{"formula": "nickel dioxide", "sg": "I4_1/amd", "xc": "DFT (LDA)", "density of states within about 0.2 eV of the Fermi level [states/eV per atom]": 0.558, "energy relative to the P-3m1 structure [meV/atom]": 180.0}